Relaxed structures from a DFT study of these cases:
- P on Si's site with added H near the interface of SiO2 on the polar faces of 4H-SiC
- P on Si's site near the interface of SiO2 on the polar faces of 4H-SiC

They can include metastable forms and reference structures, such as a clean host or a free molecule. Learned potentials proposed many of the starting structures, and made any amorphous part.

A periodic cell (C91H8O63PSi119, charge +1), relaxed in r2SCAN:
282
Lattice="11.0972 0 0 -0.4268 11.089 0 -0.8096 0.6209 25.9901" pbc="T T T"
C 4.059 4.632 0.502
C 4.93 1.632 0.644
C 3.169 7.622 0.623
C 7.959 1.038 0.732
C 0.97 5.298 0.723
C 6.156 6.86 0.697
C 8.275 9.024 0.698
C 10.849 0.108 0.759
C 1.884 2.379 0.756
C 10.011 3.048 0.781
C 7.031 3.886 0.774
C 9.182 6.064 0.81
C 0.181 8.286 0.799
C 5.301 9.813 0.779
C 2.316 10.557 0.753
Si 3.624 2.895 1.227
Si 2.752 5.85 1.161
Si 6.593 2.172 1.341
Si 5.736 5.127 1.286
Si 7.852 7.318 1.344
Si 4.875 8.082 1.324
Si 1.894 8.815 1.334
Si 7.032 10.318 1.261
Si 1.457 0.657 1.372
Si 0.603 3.576 1.376
Si 8.736 4.314 1.383
Si -0.227 6.582 1.428
Si 9.981 9.496 1.37
Si 4.031 11.04 1.354
Si 9.632 1.361 1.488
C 2.748 5.84 3.123
C 6.592 2.148 3.233
C 3.618 2.895 3.162
C 5.726 5.108 3.192
C 7.874 7.316 3.232
C 4.876 8.069 3.214
C 1.903 8.802 3.228
C 7.032 10.309 3.188
C 4.032 11.033 3.238
C 1.466 0.665 3.258
C 9.6 1.385 3.328
C 0.617 3.606 3.26
C 8.733 4.353 3.26
C -0.223 6.569 3.287
C 9.998 9.518 3.257
Si 3.183 1.176 3.849
Si 5.307 3.384 3.836
Si 2.338 4.123 3.814
Si 7.436 5.591 3.847
Si 4.446 6.337 3.814
Si 1.495 7.069 3.844
Si 6.59 8.569 3.826
Si 6.169 0.426 3.853
Si 0.208 1.892 3.914
Si 8.296 2.629 3.883
Si 10.443 4.841 3.885
Si 9.579 7.801 3.881
Si 3.604 9.304 3.855
Si 0.617 10.023 3.873
Si 8.724 10.748 3.891
C 5.31 3.379 5.745
C 2.341 4.123 5.736
C 7.439 5.593 5.746
C 4.451 6.34 5.726
C 1.49 7.07 5.748
C 6.588 8.563 5.734
C 6.168 0.415 5.754
C 3.182 1.169 5.761
C 0.198 1.894 5.795
C 8.295 2.629 5.769
C 10.44 4.846 5.769
C 9.581 7.804 5.771
C 3.604 9.302 5.757
C 0.62 10.026 5.776
C 8.721 10.752 5.78
Si 1.479 0.666 6.399
Si 9.576 1.393 6.382
Si 6.584 2.136 6.372
Si 3.61 2.89 6.382
Si 0.637 3.626 6.377
Si 8.725 4.358 6.368
Si 5.727 5.109 6.355
Si 2.759 5.841 6.376
Si -0.22 6.575 6.367
Si 7.861 7.324 6.357
Si 4.882 8.064 6.351
Si 1.905 8.795 6.383
Si 10.008 9.529 6.394
Si 7.012 10.275 6.389
Si 4.035 11.023 6.383
C 7.856 7.332 8.246
C 1.476 0.668 8.295
C 9.573 1.39 8.262
C 6.578 2.128 8.263
C 3.611 2.883 8.289
C 0.641 3.627 8.263
C 8.727 4.357 8.252
C 5.723 5.114 8.252
C 2.757 5.842 8.289
C -0.218 6.58 8.251
C 4.883 8.063 8.257
C 1.907 8.794 8.287
C 10.01 9.533 8.286
C 7.01 10.277 8.295
C 4.034 11.016 8.294
Si 6.991 3.858 8.838
Si 9.157 6.111 8.828
Si 7.87 0.919 8.914
Si 4.882 1.65 8.938
Si 1.906 2.4 8.926
Si 10.036 3.106 8.853
Si 4.029 4.604 8.918
Si 1.047 5.346 8.911
Si 6.155 6.836 8.871
Si 3.193 7.566 8.899
Si 0.195 8.298 8.902
Si 8.297 9.046 8.903
Si 5.304 9.774 8.903
Si 2.327 10.524 8.916
Si -0.667 11.266 8.91
C 10.045 3.096 10.719
C 6.977 3.859 10.694
C 9.146 6.122 10.682
C 7.864 0.918 10.831
C 1.903 2.409 10.837
C 4.032 4.601 10.832
C 1.051 5.353 10.827
C 6.121 6.87 10.809
C 3.246 7.581 10.847
C 0.203 8.29 10.798
C 8.299 9.045 10.804
C 5.293 9.723 10.849
C 2.322 10.524 10.81
C -0.672 11.274 10.807
C 4.881 1.636 10.874
Si 8.727 4.354 11.116
Si 1.464 0.678 11.421
Si 5.754 5.082 11.406
Si -0.265 6.563 11.412
Si 7.886 7.311 11.405
Si 1.891 8.813 11.437
Si 10.02 9.545 11.41
Si 9.582 1.424 11.465
Si 6.599 2.166 11.465
Si 3.594 2.889 11.513
Si 0.6 3.622 11.468
Si 2.764 5.826 11.475
P 4.898 8.057 11.461
Si 7.032 10.275 11.456
Si 4.003 10.996 11.497
C 8.733 4.337 12.84
C 1.472 0.677 13.277
C 5.811 5.077 13.275
C -0.292 6.533 13.313
C 7.896 7.268 13.292
C 4.911 8.049 13.332
C 1.87 8.796 13.303
C 10.013 9.557 13.281
C 7.015 10.279 13.335
C 9.578 1.451 13.445
C 6.614 2.176 13.398
C 0.559 3.626 13.421
C 2.776 5.857 13.373
C 4.015 10.978 13.409
C 3.578 2.918 13.476
Si 7.633 5.434 13.817
Si 8.351 2.878 13.903
Si 10.189 4.791 13.871
Si 4.545 6.281 13.921
Si 1.411 7.072 13.915
Si 9.592 7.815 13.869
Si 0.61 10.05 13.906
Si 8.727 10.778 13.949
Si 6.165 0.43 13.982
Si 3.155 1.147 13.981
Si 0.221 1.874 14.01
Si 5.342 3.411 13.982
Si 6.674 8.53 13.959
Si 3.54 9.226 14.029
Si 2.237 4.19 14.064
C 8.711 4.409 15.168
H 1.253 7.155 15.36
O 4.808 6.199 15.544
O 9.512 7.943 15.496
O 0.673 10.213 15.55
O 6.049 0.426 15.592
O 2.956 1.021 15.609
O 5.509 3.651 15.606
O 6.96 8.56 15.592
O 3.369 8.91 15.634
O 8.714 10.513 15.577
O 0.43 1.663 15.666
O 1.98 4.488 15.673
Si 1.528 0.549 16.245
Si 8.459 9.004 16.152
H 8.689 4.451 16.253
Si 5.189 4.946 16.532
H 10.404 1.774 17.126
Si 2.388 5.143 17.114
O 2.433 6.761 17.092
Si 3.091 8.246 17.118
Si 6.221 0.737 17.16
O 7.443 1.778 17.312
O 3.878 4.597 17.404
O 6.275 5.314 17.659
O 8.726 8.954 17.714
O 1.642 0.428 17.842
O 4.878 1.434 17.755
O 4.55 8.169 17.789
O 6.09 10.389 17.864
O 10.003 1.516 17.967
O 2.108 9.134 18.044
O 1.496 4.589 18.339
Si 8.594 2.15 18.392
O 8.717 3.773 18.509
O 8.947 6.477 18.697
Si 5.579 9.061 18.651
Si 1.479 10.33 18.948
Si 8.383 7.977 18.957
Si 4.556 2.213 19.148
O 6.771 8.056 19.071
O 2.996 2.611 19.268
Si 5.886 5.042 19.258
O 5.499 3.481 19.379
Si 8.705 5.071 19.484
O 0.063 9.999 19.64
Si 1.883 3.704 19.662
H 4.829 5.925 19.738
O 8.138 1.452 19.78
O 4.839 9.562 19.979
O 7.231 5.226 20.139
O 0.531 2.991 20.198
O 2.499 10.674 20.176
O 4.962 1.172 20.306
O 9.05 8.58 20.282
O 9.807 4.862 20.638
Si 4.052 10.771 20.682
Si 10.093 9.69 20.817
O 2.436 4.652 20.883
Si 8.663 1.164 21.278
Si -0.515 3.597 21.296
O 9.252 10.987 21.297
O 9.52 2.472 21.724
O 1.051 6.701 21.751
O -0.226 9.033 22.076
O 7.35 0.925 22.216
Si 1.649 5.251 22.178
O 4.518 10.665 22.229
O 0.409 4.218 22.497
Si 0.194 7.641 22.756
Si 5.622 11.52 23.073
O 9.965 6.799 23.2
O 2.529 5.517 23.511
O 5.22 1.569 23.834
O 1.14 7.916 24.048
O 8.83 4.462 24.098
O 4.105 3.7 24.221
O 9.765 2.032 24.315
O 5.082 5.986 24.312
O 3.936 8.18 24.266
O 6.68 8.242 24.277
O 2.389 10.115 24.332
O 8.708 10.374 24.33
O 6.158 10.65 24.312
O -0.002 11.235 24.33
O 2.618 1.584 24.365
Si 9.59 5.879 24.467
Si 3.678 5.176 24.604
Si 4.072 2.204 24.747
Si 5.322 7.511 24.815
Si 2.441 8.559 24.761
Si 7.316 9.667 24.832
Si 1.498 11.317 24.898
Si 9.631 11.625 24.881
Si 8.796 3.122 25.041
O 7.444 2.14 25.325
O -0.094 5.66 25.284
O 8.552 6.767 25.354
H 0.993 3.011 25.65
H 6.253 4.495 25.669
H -0.648 8.86 25.694
H 4.458 10.445 25.676

A periodic cell (C91H8O63PSi119, charge +2, net moment 1 μB), relaxed in r2SCAN:
282
Lattice="11.0972 0 0 -0.4268 11.089 0 -0.8096 0.6209 25.9901" pbc="T T T"
C 4.054 4.632 0.499
C 4.928 1.632 0.64
C 3.17 7.624 0.616
C 7.961 1.039 0.719
C 0.958 5.287 0.702
C 6.162 6.858 0.692
C 8.279 9.025 0.692
C 2.317 10.561 0.747
C 10.85 0.108 0.752
C 1.882 2.381 0.751
C 10.008 3.043 0.772
C 7.025 3.883 0.767
C 9.191 6.051 0.784
C 0.187 8.288 0.792
C 5.302 9.814 0.772
Si 3.621 2.898 1.228
Si 2.755 5.863 1.166
Si 6.584 2.171 1.341
Si 5.731 5.129 1.288
Si 7.846 7.335 1.349
Si 4.875 8.087 1.324
Si 1.899 8.825 1.335
Si 7.027 10.322 1.26
Si 1.456 0.659 1.371
Si 0.593 3.568 1.38
Si 8.729 4.305 1.382
Si -0.225 6.604 1.439
Si 9.979 9.504 1.371
Si 4.029 11.044 1.353
Si 9.629 1.359 1.488
C 2.744 5.84 3.119
C 6.593 2.145 3.229
C 3.617 2.894 3.159
C 5.725 5.107 3.189
C 7.878 7.313 3.226
C 4.877 8.068 3.209
C 1.904 8.803 3.225
C 7.034 10.308 3.183
C 4.034 11.032 3.235
C 1.467 0.666 3.254
C 9.6 1.384 3.324
C 0.615 3.606 3.256
C 8.733 4.353 3.253
C -0.224 6.568 3.281
C 10.001 9.518 3.253
Si 5.305 3.383 3.839
Si 2.338 4.122 3.818
Si 4.445 6.338 3.818
Si 6.588 8.571 3.831
Si 6.167 0.426 3.858
Si 3.182 1.176 3.853
Si 0.207 1.892 3.918
Si 8.295 2.628 3.886
Si 10.44 4.839 3.888
Si 7.433 5.59 3.851
Si 1.498 7.074 3.85
Si 9.578 7.807 3.89
Si 3.604 9.307 3.86
Si 0.618 10.026 3.878
Si 8.723 10.749 3.896
C 5.311 3.377 5.742
C 2.341 4.122 5.733
C 7.439 5.592 5.743
C 4.45 6.339 5.723
C 1.49 7.07 5.746
C 6.589 8.562 5.731
C 6.168 0.413 5.752
C 3.183 1.168 5.759
C 0.199 1.894 5.793
C 8.295 2.628 5.767
C 10.44 4.846 5.766
C 9.582 7.804 5.771
C 3.605 9.301 5.756
C 0.621 10.026 5.774
C 8.722 10.751 5.778
Si 1.48 0.665 6.405
Si 9.578 1.392 6.388
Si 6.585 2.135 6.378
Si 3.611 2.888 6.387
Si 0.637 3.624 6.383
Si 8.726 4.356 6.373
Si 5.728 5.107 6.36
Si 2.759 5.839 6.381
Si -0.219 6.573 6.374
Si 7.862 7.322 6.363
Si 4.882 8.062 6.358
Si 1.906 8.794 6.39
Si 10.01 9.529 6.401
Si 7.014 10.274 6.395
Si 4.036 11.022 6.39
C 7.856 7.331 8.245
C 1.477 0.668 8.295
C 9.574 1.389 8.261
C 6.579 2.126 8.262
C 3.612 2.882 8.288
C 0.642 3.627 8.262
C 8.728 4.356 8.251
C 5.723 5.113 8.251
C 2.757 5.842 8.287
C -0.217 6.58 8.251
C 4.884 8.062 8.256
C 1.908 8.793 8.287
C 10.011 9.533 8.286
C 7.01 10.276 8.294
C 4.034 11.016 8.294
Si 6.992 3.857 8.842
Si 9.158 6.11 8.833
Si 7.871 0.918 8.92
Si 4.882 1.649 8.944
Si 1.907 2.399 8.931
Si 10.037 3.105 8.857
Si 4.03 4.602 8.923
Si 1.048 5.345 8.916
Si 6.155 6.835 8.877
Si 3.194 7.565 8.904
Si 0.196 8.297 8.907
Si 8.298 9.045 8.909
Si 5.305 9.773 8.909
Si 2.327 10.523 8.921
Si -0.666 11.265 8.915
C 10.046 3.095 10.719
C 6.977 3.858 10.694
C 9.146 6.121 10.682
C 7.864 0.917 10.831
C 1.904 2.408 10.837
C 4.033 4.601 10.831
C 1.052 5.352 10.827
C 6.122 6.868 10.809
C 3.246 7.58 10.847
C 0.203 8.289 10.798
C 8.299 9.044 10.804
C 5.294 9.722 10.848
C 2.323 10.523 10.81
C -0.672 11.273 10.807
C 4.882 1.635 10.873
Si 8.727 4.353 11.12
Si 1.464 0.678 11.425
Si 5.755 5.081 11.41
Si -0.265 6.562 11.417
Si 7.887 7.309 11.41
Si 1.892 8.812 11.441
Si 10.02 9.544 11.415
Si 9.582 1.423 11.47
Si 6.6 2.165 11.47
Si 3.595 2.889 11.518
Si 0.601 3.621 11.473
Si 2.765 5.826 11.479
P 4.898 8.056 11.465
Si 7.033 10.274 11.46
Si 4.004 10.996 11.501
C 8.734 4.335 12.842
C 1.473 0.676 13.277
C 5.812 5.076 13.276
C -0.291 6.532 13.315
C 7.897 7.267 13.293
C 4.912 8.048 13.332
C 1.87 8.795 13.304
C 10.013 9.556 13.282
C 7.016 10.278 13.335
C 9.579 1.45 13.444
C 6.615 2.175 13.398
C 0.56 3.625 13.421
C 2.777 5.856 13.374
C 4.016 10.977 13.409
C 3.579 2.917 13.476
Si 7.634 5.432 13.821
Si 8.351 2.877 13.906
Si 10.19 4.79 13.875
Si 4.546 6.279 13.925
Si 1.412 7.072 13.919
Si 9.593 7.815 13.873
Si 0.611 10.049 13.909
Si 6.165 0.428 13.985
Si 3.156 1.146 13.983
Si 0.222 1.873 14.012
Si 5.343 3.409 13.986
Si 6.675 8.529 13.963
Si 3.54 9.225 14.032
Si 8.727 10.777 13.952
Si 2.237 4.189 14.068
C 8.712 4.407 15.17
H 1.254 7.155 15.363
O 4.809 6.198 15.545
O 9.512 7.944 15.498
O 6.047 0.424 15.593
O 2.957 1.022 15.609
O 5.509 3.65 15.607
O 6.961 8.561 15.593
O 3.369 8.907 15.634
O 0.673 10.214 15.55
O 8.714 10.514 15.578
O 0.431 1.664 15.665
O 1.979 4.488 15.673
Si 1.528 0.55 16.247
Si 8.46 9.006 16.155
H 8.69 4.449 16.256
Si 5.188 4.945 16.535
H 10.408 1.778 17.136
Si 2.387 5.142 17.116
O 2.432 6.759 17.093
Si 3.091 8.244 17.119
Si 6.221 0.735 17.162
O 7.444 1.778 17.308
O 3.876 4.594 17.404
O 6.276 5.312 17.66
O 8.727 8.958 17.717
O 1.642 0.432 17.843
O 4.88 1.432 17.758
O 4.55 8.168 17.79
O 6.091 10.388 17.865
O 10.003 1.517 17.974
O 2.107 9.135 18.042
O 1.496 4.586 18.341
Si 8.592 2.153 18.388
O 8.718 3.775 18.505
O 8.949 6.48 18.695
Si 5.58 9.059 18.651
Si 1.478 10.331 18.944
Si 8.383 7.979 18.957
Si 4.56 2.213 19.149
O 6.771 8.054 19.072
O 2.999 2.609 19.273
Si 5.887 5.042 19.259
O 5.503 3.481 19.384
Si 8.704 5.074 19.479
O 0.062 10.003 19.636
Si 1.884 3.699 19.661
H 4.829 5.924 19.74
O 8.132 1.46 19.779
O 4.842 9.56 19.981
O 7.233 5.228 20.14
O 0.533 2.987 20.205
O 2.497 10.672 20.176
O 4.963 1.171 20.31
O 9.049 8.581 20.285
O 9.807 4.865 20.635
Si 4.05 10.77 20.675
Si 10.088 9.697 20.808
O 2.434 4.649 20.887
Si 8.66 1.169 21.272
Si -0.519 3.598 21.29
O 9.249 10.992 21.298
O 9.515 2.476 21.73
O 1.054 6.707 21.749
O -0.228 9.045 22.075
O 7.351 0.927 22.221
Si 1.643 5.251 22.17
O 4.511 10.662 22.229
O 0.396 4.229 22.501
Si 0.197 7.653 22.74
Si 5.618 11.516 23.06
O 9.963 6.808 23.189
O 2.516 5.515 23.516
O 5.223 1.559 23.844
O 1.136 7.923 24.045
O 8.821 4.463 24.096
O 4.113 3.701 24.222
O 9.762 2.03 24.313
O 5.082 5.985 24.311
O 3.941 8.183 24.265
O 6.695 8.228 24.283
O 2.398 10.121 24.332
O 8.712 10.368 24.328
O 6.154 10.638 24.303
O 0 11.231 24.326
O 2.613 1.592 24.364
Si 9.585 5.877 24.436
Si 3.675 5.176 24.591
Si 4.072 2.203 24.738
Si 2.442 8.562 24.746
Si 5.324 7.51 24.805
Si 7.317 9.667 24.82
Si 1.5 11.321 24.888
Si 9.633 11.621 24.87
Si 8.792 3.117 25.03
O 7.439 2.135 25.322
O -0.109 5.699 25.288
O 8.566 6.768 25.358
H 0.99 3.015 25.645
H 6.246 4.489 25.662
H -0.643 8.858 25.686
H 4.46 10.445 25.669

A periodic cell (C91H8O63PSi119, charge +3), relaxed in r2SCAN:
282
Lattice="11.0972 0 0 -0.4268 11.089 0 -0.8096 0.6209 25.9901" pbc="T T T"
C 4.052 4.631 0.494
C 4.926 1.631 0.636
C 3.169 7.624 0.61
C 10.85 0.108 0.747
C 7.962 1.04 0.708
C 1.881 2.382 0.746
C 0.956 5.286 0.691
C 6.161 6.858 0.686
C 8.278 9.026 0.687
C 2.315 10.561 0.741
C 10.006 3.042 0.767
C 7.023 3.882 0.762
C 9.193 6.05 0.774
C 0.187 8.288 0.786
C 5.3 9.814 0.767
Si 3.619 2.901 1.223
Si 2.753 5.865 1.16
Si 6.578 2.172 1.337
Si 5.727 5.131 1.282
Si 7.842 7.339 1.344
Si 4.872 8.088 1.319
Si 1.899 8.827 1.33
Si 7.022 10.323 1.253
Si 4.025 11.045 1.348
Si 1.453 0.66 1.366
Si 0.589 3.569 1.376
Si 8.726 4.306 1.376
Si -0.227 6.608 1.435
Si 9.976 9.506 1.367
Si 9.629 1.361 1.485
C 2.743 5.839 3.115
C 6.594 2.143 3.224
C 3.617 2.893 3.155
C 8.732 4.353 3.249
C 5.725 5.106 3.185
C 7.879 7.312 3.222
C 4.877 8.067 3.205
C 1.903 8.803 3.221
C 7.034 10.308 3.178
C 4.033 11.031 3.231
C 1.467 0.666 3.25
C 9.6 1.384 3.321
C 0.615 3.606 3.252
C -0.223 6.567 3.276
C 10.001 9.517 3.25
Si 5.303 3.385 3.836
Si 2.336 4.124 3.816
Si 7.431 5.59 3.849
Si 4.444 6.339 3.816
Si 1.498 7.077 3.849
Si 6.585 8.572 3.828
Si 6.164 0.426 3.856
Si 3.18 1.177 3.852
Si 0.206 1.892 3.916
Si 8.293 2.629 3.884
Si 10.438 4.84 3.886
Si 9.576 7.809 3.888
Si 3.602 9.308 3.859
Si 0.617 10.028 3.876
Si 8.721 10.75 3.893
C 5.311 3.377 5.738
C 2.341 4.122 5.731
C 7.439 5.592 5.741
C 4.45 6.338 5.72
C 1.491 7.07 5.744
C 6.589 8.561 5.727
C 6.169 0.412 5.75
C 3.183 1.167 5.756
C 0.199 1.894 5.791
C 8.295 2.628 5.764
C 10.44 4.846 5.764
C 9.582 7.803 5.768
C 3.606 9.3 5.754
C 0.621 10.026 5.772
C 8.722 10.75 5.776
Si 1.482 0.664 6.405
Si 9.579 1.392 6.388
Si 6.586 2.132 6.378
Si 3.612 2.886 6.387
Si 0.638 3.624 6.383
Si 8.727 4.355 6.373
Si 5.729 5.105 6.36
Si 2.761 5.838 6.382
Si -0.217 6.572 6.374
Si 7.864 7.321 6.364
Si 4.883 8.061 6.358
Si 1.907 8.793 6.391
Si 10.012 9.528 6.401
Si 7.015 10.273 6.396
Si 4.037 11.021 6.391
C 8.728 4.356 8.249
C 5.723 5.113 8.249
C -0.216 6.58 8.25
C 7.856 7.331 8.244
C 1.477 0.669 8.294
C 9.573 1.389 8.261
C 6.578 2.126 8.261
C 3.612 2.883 8.287
C 0.642 3.628 8.263
C 2.758 5.843 8.286
C 4.884 8.062 8.255
C 1.908 8.794 8.287
C 10.011 9.533 8.285
C 7.01 10.276 8.293
C 4.035 11.016 8.293
Si 6.992 3.856 8.844
Si 9.16 6.11 8.834
Si 7.872 0.916 8.923
Si 4.883 1.648 8.947
Si 1.909 2.398 8.934
Si 10.038 3.104 8.861
Si 4.031 4.602 8.925
Si 1.051 5.345 8.92
Si 6.156 6.835 8.879
Si 3.196 7.565 8.907
Si 0.198 8.297 8.91
Si 8.3 9.044 8.911
Si 5.306 9.772 8.912
Si 2.329 10.522 8.924
Si -0.664 11.264 8.918
C 10.048 3.094 10.723
C 6.977 3.858 10.694
C 9.147 6.122 10.682
C 7.865 0.917 10.831
C 1.905 2.41 10.837
C 4.034 4.602 10.831
C 1.053 5.353 10.828
C 6.123 6.869 10.808
C 3.247 7.581 10.847
C 0.204 8.29 10.798
C 8.3 9.044 10.805
C 5.294 9.723 10.849
C 2.323 10.524 10.81
C -0.672 11.274 10.807
C 4.882 1.636 10.874
Si 8.724 4.358 11.122
Si 1.464 0.68 11.43
Si 5.755 5.083 11.413
Si -0.265 6.563 11.422
Si 7.886 7.311 11.414
Si 1.891 8.814 11.446
Si 10.019 9.545 11.42
Si 9.58 1.424 11.478
Si 6.599 2.166 11.475
Si 3.595 2.892 11.524
Si 0.601 3.624 11.48
Si 2.765 5.829 11.485
P 4.898 8.058 11.469
Si 7.032 10.275 11.465
Si 4.004 10.998 11.506
C 8.741 4.33 12.844
C 1.474 0.677 13.279
C 5.816 5.074 13.276
C -0.289 6.532 13.317
C 7.9 7.265 13.294
C 4.915 8.048 13.333
C 1.872 8.796 13.306
C 10.015 9.556 13.284
C 7.018 10.277 13.337
C 9.581 1.449 13.447
C 6.617 2.174 13.4
C 0.562 3.625 13.422
C 2.78 5.857 13.377
C 4.017 10.976 13.411
C 3.581 2.918 13.478
Si 7.635 5.433 13.826
Si 8.351 2.878 13.914
Si 10.191 4.792 13.882
Si 4.548 6.281 13.931
Si 1.413 7.074 13.926
Si 9.593 7.816 13.88
Si 0.612 10.051 13.916
Si 6.165 0.428 13.993
Si 3.157 1.147 13.99
Si 0.223 1.874 14.02
Si 5.344 3.411 13.993
Si 6.676 8.529 13.969
Si 3.541 9.225 14.039
Si 8.727 10.776 13.96
Si 2.238 4.192 14.076
C 8.711 4.411 15.173
H 1.252 7.156 15.37
O 4.816 6.197 15.547
O 9.513 7.944 15.502
O 6.045 0.421 15.596
O 2.958 1.021 15.612
O 5.515 3.652 15.61
O 6.963 8.559 15.595
O 3.368 8.904 15.636
O 0.673 10.216 15.553
O 8.715 10.513 15.582
O 0.435 1.666 15.668
O 1.974 4.489 15.676
Si 8.46 9.005 16.165
Si 1.53 0.551 16.256
H 8.687 4.455 16.258
Si 5.19 4.945 16.544
Si 2.385 5.141 17.123
O 2.43 6.758 17.091
Si 3.091 8.243 17.127
Si 6.224 0.732 17.169
H 10.424 1.796 17.16
O 7.451 1.772 17.303
O 3.874 4.59 17.403
O 6.275 5.313 17.667
O 8.728 8.958 17.724
O 1.644 0.434 17.848
O 4.884 1.432 17.762
O 4.551 8.164 17.791
O 6.092 10.383 17.865
O 10.006 1.515 17.983
O 2.106 9.136 18.043
O 1.494 4.582 18.345
Si 8.593 2.153 18.39
O 8.716 3.776 18.498
O 8.95 6.479 18.694
Si 5.58 9.055 18.655
Si 1.476 10.329 18.95
Si 8.383 7.975 18.963
O 6.771 8.05 19.076
Si 4.561 2.212 19.154
O 3 2.606 19.274
Si 5.889 5.041 19.269
O 5.502 3.48 19.389
Si 8.706 5.072 19.477
O 0.057 10.002 19.633
Si 1.885 3.693 19.664
H 4.83 5.923 19.749
O 8.125 1.463 19.779
O 4.839 9.557 19.982
O 7.237 5.225 20.145
O 0.536 2.98 20.211
O 2.493 10.669 20.182
O 4.963 1.168 20.314
O 9.048 8.577 20.292
O 9.811 4.862 20.63
Si 4.047 10.766 20.675
Si 10.086 9.699 20.806
O 2.434 4.645 20.889
Si 8.658 1.17 21.27
Si -0.519 3.595 21.289
O 9.246 10.993 21.297
O 9.512 2.477 21.733
O 1.056 6.709 21.746
O -0.227 9.052 22.075
O 7.352 0.926 22.224
Si 1.639 5.251 22.166
O 4.508 10.658 22.231
O 0.392 4.232 22.503
Si 0.197 7.657 22.731
Si 5.617 11.513 23.054
O 9.961 6.813 23.182
O 2.511 5.517 23.516
O 5.225 1.555 23.847
O 1.132 7.925 24.043
O 8.816 4.466 24.094
O 4.117 3.702 24.221
O 9.758 2.028 24.31
O 5.083 5.983 24.31
O 3.942 8.183 24.26
O 6.7 8.223 24.282
O 2.402 10.123 24.329
O 8.713 10.364 24.325
O 6.151 10.636 24.303
O -0.001 11.23 24.321
O 2.609 1.596 24.361
Si 9.583 5.879 24.422
Si 3.674 5.176 24.58
Si 4.071 2.202 24.728
Si 2.441 8.562 24.735
Si 5.324 7.509 24.795
Si 7.316 9.666 24.81
Si 1.5 11.322 24.877
Si 9.633 11.618 24.86
Si 8.791 3.117 25.021
O 7.436 2.133 25.321
O -0.113 5.705 25.285
O 8.57 6.771 25.355
H 0.989 3.016 25.64
H 6.244 4.487 25.657
H -0.643 8.859 25.681
H 4.46 10.445 25.663
